DFT results

At the DFT-r2SCAN level, AlPt2Y (space group R-3m, #166) shows an E_f of -1.21 eV per atom.
According to DFT-r2SCAN, Au4Pt3Ni (space group R-3m, #166) (remark: doubtful) has a net magnetic moment μ of 0.12 μ_B/atom.